First-principles data

| formula | space group | case | functional | bond length C-O (at the defect) [Å] | mean distance from Si to 3 O neighbours (for the defect's Si) [Å] |
|---|---|---|---|---|---|
| hafnium oxide | Pca21, orthorhombic | C_{O}–Si_{Hf} center, q = +1, 4-coordinate O site, point group C1 | PBEsol at r²SCAN's lattice | 1.419 | 1.679 |